DFT results

Sr2ZnBiAs [P21/m] was studied in r²SCAN+rVV10, where its formation energy equals -0.98 eV/atom.
Within r2SCAN, CmZnAsO [P4/nmm] is found to have a formation energy of -1.92 eV/atom.
Ti2WGe6 [C222] was studied in r2SCAN, where its formation energy equals -0.23 eV/atom.
Ba2Sr4Sb3O2 [I4/mmm] was studied in r²SCAN+rVV10, where its formation energy equals -1.88 eV/atom.
Within r2SCAN, IrZn [P-6m2] is found to have a formation energy of -0.22 eV/atom.
Within r2SCAN, MnCuAl [P4/nmm] is found to have a formation energy of -0.19 eV/atom.
Within r2SCAN, Cs2TaF7 [C2/c] is found to have a formation energy of -3.45 eV/atom.
Within r2SCAN, Na2ZrGe2O7 [P-1] is found to have a formation energy of -2.38 eV/atom.
Within r²SCAN+rVV10, C17H16OS [P-1] is found to have a formation energy of -0.07 eV/atom.
Within r²SCAN+rVV10, C14H26N4O10 [P-1] is found to have a formation energy of -0.56 eV/atom.
Within r2SCAN, Y2CoAuAl4 [Amm2] is found to have a formation energy of -0.61 eV/atom.
Within r²SCAN+U, Cs2Cu3MnF12 [R-3m] is found to have a formation energy of -2.42 eV/atom.